| Formula | Symmetry | System | Theory | Largest shift of a host atom [Å] |
|---|---|---|---|---|
| BiHgRbBr6 | P312, no. 149 | neutral F_i center, 27-atom cell | DFT-PBEsol | 1.839 |